First-principles data

When Be<sub>3</sub>Pt<sub>5</sub> (P4/mmm, tetragonal) is calculated with DFT-r2SCAN, the calculated density is 16.88 g cm⁻³, the formation energy with respect to competing phases is 0 meV per atom, the atomization energy per atom is 5.62 eV per atom and the density of states at the Fermi level is 0.30 per eV per atom.